{"compound": "Lu5Co6Ni5", "space_group": "Imm2", "method": "r²SCAN", "largest atomic magnetic moment [μ_B]": 1.75, "magnetization [T]": 0.41, "unsigned degree of spin polarisation at E_F [%]": 39, "ferromagnetic stabilization energy relative to the lowest competing magnetic order [meV per magnetic atom]": 27}
{"compound": "Fe14CoGa", "space_group": "Cmmm, no. 65", "method": "r²SCAN", "largest atomic magnetic moment [μ_B]": 2.83, "magnetization [T]": 2.38, "unsigned degree of spin polarisation at E_F [%]": 35, "ferromagnetic stabilization energy relative to the lowest competing magnetic order [meV per magnetic atom]": 99}
{"compound": "low-temperature Ni3Sn2", "method": "HSE06", "largest atomic magnetic moment [μ_B]": 0.44, "magnetization [T]": 0.14}
{"compound": "FeCo2Al4", "space_group": "I4/mmm, no. 139", "method": "r²SCAN", "largest atomic magnetic moment [μ_B]": 1.49, "magnetization [T]": 0.03, "unsigned degree of spin polarisation at E_F [%]": 48}
{"compound": "ZrNiSn", "space_group": "Pnma, no. 62", "method": "r²SCAN", "largest atomic magnetic moment [μ_B]": 0.21, "magnetization [T]": 0.11, "unsigned degree of spin polarisation at E_F [%]": 21, "ferromagnetic stabilization energy relative to the lowest competing magnetic order [meV per magnetic atom]": 10}
{"compound": "Ba4Sc14Zr7C14", "space_group": "P-3, no. 147", "method": "r²SCAN", "remark": "the magnetic order is undecided", "largest atomic magnetic moment [μ_B]": 0.07, "magnetization [T]": 0.02, "unsigned degree of spin polarisation at E_F [%]": 29}
{"compound": "LiFeVO4", "space_group": "Imma", "method": "r2SCAN+U", "largest atomic magnetic moment [μ_B]": 3.76, "magnetization [T]": 0.00, "ferromagnetic stabilization energy relative to the lowest competing magnetic order [meV per magnetic atom]": -54.8}
{"compound": "CrRh2Ir4", "space_group": "C2/m, no. 12", "method": "r²SCAN", "largest atomic magnetic moment [μ_B]": 2.44, "magnetization [T]": 0.00, "unsigned degree of spin polarisation at E_F [%]": 0.00, "ferromagnetic stabilization energy relative to the lowest competing magnetic order [meV per magnetic atom]": -33.8}